Ta3AlC2 in P63/mmc, sodium-for-tantalum substitution (3-fold site), 1 in every 24 substituted by r2SCAN meta-GGA -> substitutional energy 3.14 eV
NbRuRhAl in P4mm by PET-OMat-S (machine-learned potential) -> lowest optical phonon frequency at Γ (imaginary shown as negative) 125.2 1/cm
Hf3TiBi4 in Pmmn, freestanding sheet, 2L by rVV10 -> cleavage energy 0.52 J/m^2
Na3Ca3AlSb4 in P63mc, neutral sodium vacancy defect, 44 atoms per supercell, pure elements as reference by HSE06 hybrid DFT (remark: doubtful: it includes the strain energy of another functional's geometry) -> E_form 1.77 eV
cryolite-type sodium hexafluoronickelate(III), oxygen-for-fluorine substitution (site 2 of 3), 1 in every 24 substituted by BEEF-vdW -> calculated largest energy gap near the Fermi level 0.320 eV, calculated energy gap between occupied and unoccupied states 0.320 eV
SrMg2PtIn in I4mm, neutral magnesium-on-platinum antisite, 25 atoms per supercell, pure elements as reference by vdW-DF2 (remark: doubtful: it includes the strain energy of another functional's geometry) -> E_form 3.01 eV
HfTe in P4/nmm, freestanding sheet, 2L by r2SCAN meta-GGA -> DOS near EF (about ±0.2 eV) 0.629 states/eV per atom
Y3GeTe2 in P-3m1, (11-20)-oriented surface, film 8.5 angstroms in thickness by DFT (PBEsol) -> work function 3.49 eV